Computed values

According to DFT (PBEsol), Ga6PAs5 in #8 has a volume of 22.2 Å^3/atom. According to vdW-DF-C09, PH4I in #129 has a volume of 14.4 Å^3/atom. At the hybrid DFT (HSE06) level, ZnMg2Cd3Se5Te in #8 shows a volume of 28.1 Å^3/atom. At the r²SCAN+rVV10 level, Bi2Sc2Se4TeS in #12 shows a volume of 27.3 Å^3/atom. At the EAM (force field) level, beta-Cu4Ti shows a volume of 13.0 Å^3/atom. At the DFT (PBEsol) level, NbRh5 in Cmmm shows a volume of 14.0 Å^3/atom. According to DFT (PBEsol), BaBiSbB2O7 in R3 has a volume of 14.0 Å^3/atom. According to DFT (r2SCAN), AlNiCoNb in #216 has a volume of 13.2 Å^3/atom.